First-principles data

Formula, Space group, System, Method, Result
Ba8CoFe3S16, No. 6, -, r2SCAN+rVV10, volume per atom 25.3 Å³ per atom
Rb3SrIO6, No. 167, -, DFT-r2SCAN, calculated energy band gap 2.60 eV
BaPbSe2, No. 14, -, HSEsol, calculated E_g (direct) 1.83 eV; ρ 6.28 g/cm^3; energy relative to competing phases 13 meV per atom
(010)-oriented YPb2Ge surface, No. 63, -, DFT-r2SCAN, workfunction 4.05 eV
HeTi8O16, No. 8, -, DFT-r2SCAN, formation energy -3.10 eV/atom
Sb3AsO6, No. 2, -, HSE06+D3, magnetic moment per atom 0.00 μB/atom
FeGeSi30, No. 1, -, DFT-HSE06, calculated energy band gap 1.22 eV
Fe7Al2Si4, P6/mmm, neutral Fe vacancy, DFT-r2SCAN, net moment change per monovacancy (ΔM_vac) -4.87 Bohr magnetons
Ti3Ge2C2, P-3m1, -, DFT-r2SCAN, magnetic moment per atom 0.00 μB/atom
ordered Cd0.5Zn0.5SiP2, No. 7, -, DFT-r2SCAN, formation energy -0.33 eV/atom
Hf4Ge2Si4SbTe, No. 38, -, DFT-r2SCAN, volume per atom 18.6 Å³ per atom
Bi7Ni3GaSiO24, No. 13, -, r2SCAN+U, ρ 8.14 g/cm^3; energy relative to competing phases 78 meV per atom; density of states at the Fermi energy 0.03 per eV per atom